Computed values

According to r2SCAN meta-GGA, tetragonal Fe1 Ge2 Ni1 Y1 [I-4m2] has a mean spins with what they induce (Fe) of 2.43 μB.